First-principles data

crystal; symmetry; system; method; result; measured
β-berlinite (AlPO4); -; positive charge carriers (holes); HSE06 + spin-orbit coupling; "Seebeck coefficient at 900 K (doping 1e+18 per cm³) 875 μV/K; Seebeck coefficient at 900 K (doping 1e+19 per cm³) 677 μV/K; Seebeck coefficient at 900 K (doping 1e+20 per cm³) 478 μV/K; Seebeck coefficient at 900 K (doping 1e+21 per cm³) 279 μV/K"; -
wurtzite AlAs; P63mc; -; r2SCAN meta-GGA; "refractive indices for light polarised (across c) 2.846; refractive indices for light polarised (along c) 2.902"; AlAs (F-43m): refractive index = 2.97 (300 K), refractive index = 3.1 (at 676.6 nm)
K-struvite (KMgPO4·6H2O); -; -; r2SCAN+rVV10 and r2SCAN; "strongest Raman line 3297 cm-1; strongest Raman line percent of area 28; strongest Raman line efficiency 66 ×10⁻⁹ per cm per sr; total Raman efficiency 240 ×10⁻⁹ per cm per sr; mean electronic permittivity 2.23"; -
WO3; P212121, #19; -; r2SCAN meta-GGA; highest polar longitudinal frequency 1072 cm-1; -
TlErTe2; R-3m; -; r2SCAN+rVV10; "highest phonon frequency 161 cm-1; highest longitudinal phonon frequency at gamma 161 cm-1; mean phonon frequency 82 cm-1; Debye temperature of the mean phonon frequency 158 K; widest phonon gap 0 cm-1; zero point energy 15.3 meV/atom"; -
NbCu3Se2S2; Cmm2, #35; -; r2SCAN + spin-orbit coupling; undoped conductivity over relaxation time (900 K) 0.00052 ×10¹⁸ per Ω m s; -
KNO3; R3m, #160; -; r2SCAN meta-GGA; "elastic constant (C11) 49.0 GPa; elastic constant (C12) 16.7 GPa; elastic constant (C13) 12.3 GPa; elastic constant (C33) 14.9 GPa; elastic constant (C44) 7.0 GPa; elastic constant (C14) -5.6 GPa"; -
DyLiO2; Pnma, #62; at 300 K; r2SCAN meta-GGA; "median free path (heat carriers) 42 nm; median speed (heat carriers) 2.9 km/s; median lifetime (heat carriers) 14 ps"; -